Q: What does r2SCAN give for Na5WO6 (space group C2/m)?
A: The states at the Fermi level per eV per atom of its element (W 5d) is 0.006 and the states at the Fermi level per eV per atom of its element (O 2p) is 0.75.

Task: estimate the r2SCAN result for Sc4SiC2Bi (space group P-6m2).
Answer: nearest neighbours (Sc–C) 2.26 Å, nearest neighbours (Sc–Si) 2.88 Å and nearest neighbours (Sc–Bi) 3.21 Å